compound & space group & case & method & remark & surface energy [J/m2] \\
\hline
Nb$_{4}$SbSe$_{8}$(001) slab & #216 & 10.6 Å thick & vdW-DF2 & doubtful: it includes the strain energy of another functional's geometry & 0.2 \\
WMo$_{9}$(110) slab & #123 & 8.9 Å thick & HSE12 & doubtful: it includes the strain energy of another functional's geometry & 3.5 \\
Sr$_{6}$Pt$_{2}$Au(10$\bar{1}$1) slab & #162 & 9.5 Å thick & DFT-HSE06 & doubtful: it includes the strain energy of another functional's geometry & 0.5 \\
HfTi$_{3}$C$_{2}$As$_{2}$(11$\bar{2}$0) slab & #156 & 8.0 Å thick & DFT-PBEsol & - & 2.2 \\
BaSO4 & Pnma & (001) surface, 10.7 Å film & HSE12 & doubtful: it includes the strain energy of another functional's geometry & 0.4 \\
TiMnGaC & P63mc & (10-10) surface, 10.2 Å film & MACE-MPA-0 (machine-learned potential) & - & 2.2 \\
Co$_{3}$Ni$_{2}$O$_{8}$(100) slab & #12 & 8.9 Å thick & DFT-PBEsol & doubtful & 0.6 \\
Ba$_{2}$HgSbBi(100) slab & #36 & 7.4 Å thick & SG4 & doubtful: it includes the strain energy of another functional's geometry & 0.6 \\
Y3NiAl3Ge2 & P-62m & (10-10) surface, 17.9 Å film & optB86b-vdW & doubtful: it includes the strain energy of another functional's geometry & 1.3 \\
2H delafossite copper aluminum dioxide(10$\bar{1}$0) slab & - & 7.4 Å thick & DFT-PBEsol & - & 1.1 \\
MgTiIrGa(110) slab & #216 & 10.9 Å thick & r²SCAN+D3(BJ)+SOC & doubtful: it includes the strain energy of another functional's geometry & 2.2 \\
CoNi$_{5}$(110) slab & #123 & 6.9 Å thick & HSE12 & doubtful: it includes the strain energy of another functional's geometry & 0.8 \\